Q: What does r2SCAN+rVV10 give for monoclinic Hf0.5Zr0.5O2, space group P21/c, doped with strontium (6.25% of cation sites) and containing 3.12% compensating oxygen vacancies (clamped to the polar phase's (111) plane at 0% biaxial strain, in its own lowest orientation, one quasi-random Hf15Zr15Sr2O62 cell) (remark: the monoclinic phase is strongly distorted)?
A: The average Bader charge of Sr is 1.60 e, the average Bader charge of Hf is 2.72 e, the average Bader charge of Zr is 2.68 e and the average Bader charge of O is -1.36 e.

Task: estimate the r2SCAN+rVV10 result for polar orthorhombic (Pca21) HfO2 with Sr on 9.38% of the cation sites and compensating vacancies on 4.69% of the O sites (stress-free, one quasi-random Hf29Sr3O61 cell) (remark: the polar phase is strongly distorted).
Answer: average Bader charge of Sr 1.60 e, average Bader charge of Hf 2.72 e and average Bader charge of O -1.37 e

Q: What does r2SCAN+rVV10 give for polar orthorhombic (Pca21) HfO2 with Sr on 3.12% of the cation sites and compensating vacancies on 1.56% of the O sites (clamped to the polar phase's (001) plane at 0% biaxial strain, in its own lowest orientation, one quasi-random Hf31SrO63 cell)?
A: The average Bader charge of Sr is 1.59 e, the average Bader charge of Hf is 2.73 e and the average Bader charge of O is -1.37 e.

Q: What does r2SCAN+rVV10 give for P21/c ZrO2 with 3.12% of the cations replaced by Sr and 3.12% by Mo (stress-free, one quasi-random Zr30SrMoO64 cell)?
A: The average Bader charge of Sr is 1.58 e, the average Bader charge of Zr is 2.68 e, the average Bader charge of Mo is 2.84 e and the average Bader charge of O is -1.33 e.

Q: What does r2SCAN+rVV10 give for P21/c ZrO2 with 3.12% of the cations replaced by Sr and 3.12% by W (stress-free, one quasi-random Zr30SrWO64 cell)?
A: The average Bader charge of Sr is 1.58 e, the average Bader charge of Zr is 2.68 e, the average Bader charge of W is 3.13 e and the average Bader charge of O is -1.33 e.

Task: estimate the r2SCAN+rVV10 result for monoclinic ZrO2, space group P21/c, doped with strontium (6.25% of cation sites) and containing 3.12% compensating oxygen vacancies (clamped to the polar phase's (111) plane at +2% biaxial strain, in its own lowest orientation, one quasi-random Zr30Sr2O62 cell).
Answer: average Bader charge of Sr 1.59 e, average Bader charge of Zr 2.67 e and average Bader charge of O -1.34 e